Computed values

Crystal  Space group  Case  Method  Remark  Surface energy [J/m²]
(1-10)-oriented Be2GdHg16LiSe20 surface  No. 1  -  r2SCAN+rVV10  perhaps lowered by a distortion  0.42
(50-1)-oriented NbOsTa2W5 surface  No. 12  -  r2SCAN  -  3.16
NaY2O2  I4/mmm  (001) surface  r2SCAN+rVV10  -  0.43
(11-23)-oriented Al4NiPt3 surface  No. 146  no spin  r2SCAN  -  1.83
(121)-oriented Mg17Sb4Te11 surface  No. 44  -  r2SCAN+rVV10  -  0.53
(221)-oriented GeLa3N surface  No. 221  -  r2SCAN  -  0.85
GeW8Se7S8  P3m1  (0001) surface  r2SCAN+D4  -  0.17
(102)-oriented Hf3O8Zr surface  No. 121  -  r2SCAN  -  1.84
LaCeLuPN5  Fmmm  (111) surface  r2SCAN  -  1.57
(100)-oriented spinel Li2Mn3NiO8 surface  -  -  r2SCAN  -  1.31
Mn5Si3  P63/mcm  (11-22) surface  r2SCAN  -  1.74
(010)-oriented AuMg6Rh5 surface  No. 65  -  r2SCAN  -  1.58
(011)-oriented AlReZn5 surface  No. 71  another cut  r2SCAN  -  1.30
(121)-oriented AgO3Sr2 surface  No. 71  -  r2SCAN  -  0.80
AlIr2O6  Pbcn  (310) surface  r2SCAN  -  1.36
(30-1)-oriented N6Ta3Zr surface  No. 11  -  r2SCAN  -  1.13